Simulation summary

r2SCAN run on (10-14)[1-210] symmetric tilt grain boundary in hcp Ru finished: radius of the largest interstitial hole, to the nearest nucleus = 2.12 Å
r2SCAN run on the Σ21 (541)[-111] symmetric tilt grain boundary in bcc Nb (remark: may depend on the cell's size) finished: radius of the largest interstitial hole, to the nearest nucleus = 2.03 Å